## BiMnSn₂Te₅ (P2₁, No. 4)
r²SCAN+rVV10 results
calculated minimum vertical gap between the valence and conduction bands: 0.35 eV
calculated Eg^SOC: 0.00 eV